Task: estimate the r2SCAN result for La3AsO6 (Cmc2_1) (remark: signs depend on the cell's orientation).
Answer: SHG tensor component d33 -7.28 pm/V, SHG tensor component d31 0.88 pm/V and SHG tensor component d32 0.78 pm/V

Q: What does r2SCAN give for HgCd2S3 (mercury cadmium sulfide) (Cmc2_1) (remark: signs depend on the cell's orientation)?
A: The SHG tensor component d33 is -26.7 pm/V, the SHG tensor component d32 is 14.7 pm/V and the SHG tensor component d31 is 13.9 pm/V.

Q: What does r2SCAN give for BaNb2F12 (barium niobium fluoride) (P1) (remark: signs depend on the cell's orientation)?
A: The SHG tensor component d33 is 0.40 pm/V, the SHG tensor component d22 is -0.25 pm/V, the SHG tensor component d32 is 0.16 pm/V, the SHG tensor component d16 is 0.10 pm/V, the SHG tensor component d13 is 0.09 pm/V and the SHG tensor component d23 is -0.09 pm/V.

Task: estimate the r2SCAN result for GeTa2O6 (Cc) (remark: signs depend on the cell's orientation).
Answer: SHG tensor component d33 -3.58 pm/V, SHG tensor component d13 -3.18 pm/V, SHG tensor component d31 -2.76 pm/V, SHG tensor component d11 -2.64 pm/V, SHG tensor component d32 1.09 pm/V and SHG tensor component d12 -0.46 pm/V

Q: What does r2SCAN give for Cs3VO(CO3)(O2)2 (Cm) (remark: signs depend on the cell's orientation)?
A: The SHG tensor component d31 is 2.37 pm/V, the SHG tensor component d13 is 1.55 pm/V, the SHG tensor component d11 is 1.26 pm/V, the SHG tensor component d12 is -1.22 pm/V, the SHG tensor component d32 is 0.75 pm/V and the SHG tensor component d33 is 0.30 pm/V.

Task: estimate the r2SCAN result for Lu3Y5O12 (lutetium yttrium oxide) (P1) (remark: signs depend on the cell's orientation).
Answer: SHG tensor component d14 -0.02 pm/V, SHG tensor component d31 0.01 pm/V, SHG tensor component d33 0.01 pm/V and SHG tensor component d32 0.00 pm/V

Q: What does r2SCAN give for Ag2Ga2TeSe3 (C2) (remark: signs depend on the cell's orientation)?
A: The SHG tensor component d23 is 60.1 pm/V, the SHG tensor component d14 is 45.5 pm/V, the SHG tensor component d16 is -33.4 pm/V and the SHG tensor component d22 is 19.2 pm/V.

Task: estimate the r2SCAN result for Zr3WN6 (zirconium tungsten nitride) (Cmc2_1) (remark: signs depend on the cell's orientation).
Answer: SHG tensor component d33 -30.9 pm/V, SHG tensor component d32 26.7 pm/V and SHG tensor component d31 13.9 pm/V

Q: What does r2SCAN give for AgMgPO4 (I-4) (remark: signs depend on the cell's orientation)?
A: The SHG tensor component d31 is -0.93 pm/V and the SHG tensor component d14 is -0.10 pm/V.

Task: estimate the r2SCAN result for CaLaAlO4 (calcium lanthanum aluminum oxide) (I4mm) (remark: signs depend on the cell's orientation).
Answer: SHG tensor component d33 1.98 pm/V and SHG tensor component d31 -1.64 pm/V

Task: estimate the r2SCAN result for BaSrHfSnO6 (F-43m) (remark: signs depend on the cell's orientation).
Answer: SHG tensor component d14 0.04 pm/V

Q: What does r2SCAN give for In2AlP3 (I-4m2) (remark: signs depend on the cell's orientation)?
A: The SHG tensor component d31 is 41.7 pm/V.

Q: What does r2SCAN give for Ba4Bi2O (barium bismuth oxide) (I4mm) (remark: signs depend on the cell's orientation)?
A: The SHG tensor component d33 is 49.0 pm/V and the SHG tensor component d31 is -24.1 pm/V.

Q: What does r2SCAN give for wurtzite copper(I) iodide (remark: signs depend on the cell's orientation)?
A: The SHG tensor component d31 is 3.06 pm/V and the SHG tensor component d33 is -1.30 pm/V.

Q: What does r2SCAN give for Ag2AlBO4 (I-4) (remark: signs depend on the cell's orientation)?
A: The SHG tensor component d14 is -4.90 pm/V and the SHG tensor component d31 is 1.01 pm/V.

Task: estimate the r2SCAN result for sodium tetrahydroxyborate (P2_12_12_1) (remark: signs depend on the cell's orientation).
Answer: SHG tensor component d14 -0.12 pm/V